Simulation summary

We ran r2SCAN with hybrid band edges on amorphous Si0.8Zr0.2O1.45N0.36 on 4H-SiC (remark: a learned potential made the glass) and found that its valence band discontinuity (hole barrier) is 1.747 eV.

We ran r2SCAN with HSE06 band edges on the Si(110)/C49-TiSi2 interface, with Te segregation (remark: this method failed its lab check) and found that its φBn is 0.21 eV and its φBp is 0.91 eV.

We ran r2SCAN+rVV10 with HSE06 band edges on R-3m CdCN2(01-12) on P2/c GdTaO4(001) (remark: 4f levels left out) and found that its valence band step from GdTaO4 to CdCN2 is 2.45 eV and its conduction band step from GdTaO4 to CdCN2 is 0.44 eV.

When Pmmn Ag3Sn(100) on Pnma YCuS2(100) is calculated with r2SCAN+rVV10, the shortest interatomic distance across the interface is 2.49 angstrom and the interfacial dipole shift is 0.07 eV.